Calculated properties

LiTiPtTl (F-43m) by HSE06 hybrid DFT => computed bandgap energy 1.20 eV
ScIn2N3 (Cmc2_1), in the ScGa2N3 lattice by HSE06 hybrid DFT => computed bandgap energy 2.44 eV
AgHg2GaTe4 (I-42m), (001) in-plane biaxial strain of +2.4%, no out-of-plane cell relaxation by PBEsol+D3 => computed bandgap energy 0.00 eV
K5AuO2Te (P4/mmm) by HSE06 hybrid DFT => computed bandgap energy 2.47 eV